Task: estimate the DFT-LDA result for Hf<sub>2</sub>Ge [I4/mcm].
Answer: density of states within about 0.2 eV of the Fermi level 0.402 states/eV per atom

Task: estimate the r2SCAN meta-GGA result for TiW<sub>3</sub>CN<sub>3</sub> [Pmm2].
Answer: density of states within about 0.2 eV of the Fermi level 0.273 states/eV per atom

Q: What does r2SCAN meta-GGA give for WV<sub>2</sub>S<sub>2</sub>Se<sub>4</sub> [Cm]?
A: The density of states within about 0.2 eV of the Fermi level is 0.207 states/eV per atom, the spin polarisation near the Fermi level is -2.73 % and the largest spin moment on one atom is 1.111 μB.

Q: What does DFT (PBEsol) give for TiOs<sub>2</sub>Sn [Fm-3m]?
A: The density of states within about 0.2 eV of the Fermi level is 0.059 states/eV per atom, the shear modulus (Hill average) is 124.8 GPa, the Young's modulus (Hill average) is 322.0 GPa, the elastic constant C11 is 408.6 GPa, the elastic constant C12 is 178.9 GPa and the elastic constant C44 is 131.9 GPa.

Task: estimate the mTASK result for Sr4Ag2N [I4/mmm].
Answer: density of states within about 0.2 eV of the Fermi level 0.398 states/eV per atom

Q: What does DFT (PBEsol) give for ScNbCo4 [F-43m]?
A: The density of states within about 0.2 eV of the Fermi level is 1.278 states/eV per atom.

Q: What does WC give for TiIr<sub>2</sub>Zn [P4/mmm]?
A: The density of states within about 0.2 eV of the Fermi level is 0.140 states/eV per atom.

Task: estimate the MS2 result for ZrPd<sub>2</sub>Ga [Fm-3m].
Answer: density of states within about 0.2 eV of the Fermi level 0.648 states/eV per atom and mean Fermi velocity 3.944 10⁵ m/s

Q: What does DFT (PBEsol) give for marcasite-type NiAs<sub>2</sub>?
A: The density of states within about 0.2 eV of the Fermi level is 0.389 states/eV per atom and the Drude plasma energy (mean over directions) is 4.450 eV.

Q: What does DFT (PBEsol) give for HfRhPt [Imm2]?
A: The density of states within about 0.2 eV of the Fermi level is 0.917 states/eV per atom, the mean Fermi velocity is 2.963 10⁵ m/s, the shear modulus (Hill average) is 64.30 GPa, the Young's modulus (Hill average) is 175.1 GPa, the Drude plasma energy (mean over directions) is 4.415 eV and the resistivity times mean free path, ρλ (mean over directions) is 11.50 10⁻¹⁶ Ω m².

Q: What does HSE06 hybrid DFT give for ZnGa<sub>7</sub> [Fm-3m] (remark: doubtful: the k-mesh, or the interpolation on it, may be too coarse)?
A: The density of states within about 0.2 eV of the Fermi level is 0.251 states/eV per atom.

Q: What does vdW-DF-C09 give for Ti<sub>6</sub>O [P-31m]?
A: The density of states within about 0.2 eV of the Fermi level is 0.728 states/eV per atom.

Q: What does MS2 give for SnSiGe<sub>2</sub> [P3m1] (external pressure of 6 GPa)?
A: The density of states within about 0.2 eV of the Fermi level is 0.064 states/eV per atom.

Task: estimate the rVV10 result for Sn<sub>2</sub>ZrS<sub>3</sub>Te<sub>3</sub> [P3m1].
Answer: density of states within about 0.2 eV of the Fermi level 0.362 states/eV per atom

Task: estimate the r2SCAN meta-GGA result for TiNi5 [Cmmm] (-1% uniaxial strain along [001]).
Answer: density of states within about 0.2 eV of the Fermi level 1.032 states/eV per atom, energy relative to the unstrained cell 0.525 meV/atom and uniaxial stress, positive in tension -1.525 GPa

Q: What does revTPSS give for CsCo2P2 [I4/mmm] (-0.8% uniaxial strain along [001])?
A: The density of states within about 0.2 eV of the Fermi level is 0.489 states/eV per atom.